First-principles data

BaO2 (C2/c, No. 15)
functional: r²SCAN
gap slope with pressure: 16.1 meV/GPa
calculated gap slope with log volume: -1.07 eV
hydrostatic bulk modulus: 66.6 GPa
experiment: BaO2 (I4/mmm): bulk modulus = 105 GPa

Ba2AlV2F11 (P3_2, No. 145)
functional: r²SCAN+U shifted to the HSE06 gap
refractive index at long wavelengths: 1.53
electronic permittivity: 2.34
refractive index at 589 nm: 1.54
birefringence at long wavelengths: 0.003
birefringence at 589 nm: 0.002
Abbe number: 74

Au2Sn3 (P6_3/mmc, No. 194)
functional: r²SCAN
elastic constant (C11): 101 GPa
elastic constant (C12): 72.5 GPa
elastic constant (C13): 62.8 GPa
elastic constant (C33): 110 GPa
elastic constant (C44): 15.6 GPa

GdPt4In (F-43m, No. 216)
functional: r²SCAN
magnetisation: 0.75 T
spin polarisation at Fermi level: 7 %